Calculated properties

* homogeneous gas reaction in which Ga(CH3)3 and BCl3 swap ligands to yield Ga(CH3)2Cl and BCl2CH3: transition-state theory with Eckart tunneling on ωB97M-V//ωB97X-D3(BJ) (remark: not checked against measurements) log10 of the high-pressure-limit rate constant (cm³ molecule⁻¹ s⁻¹) at 100 °C -18.1, log10 of the high-pressure-limit rate constant (cm³ molecule⁻¹ s⁻¹) at 200 °C -17.3, log10 of the high-pressure-limit rate constant (cm³ molecule⁻¹ s⁻¹) at 300 °C -16.8, log10 of the high-pressure-limit rate constant (cm³ molecule⁻¹ s⁻¹) at 400 °C -16.4
* IrCl(CO)2* → IrCl(CO)* + CO* on Al/Ir-terminated IrAl(110): RPBE//rev-vdW-DF2 (remark: the barrier may be too low, as DFT didn't follow the whole path) activation energy (Ea) relative to the adsorbed reactant state 0.11 eV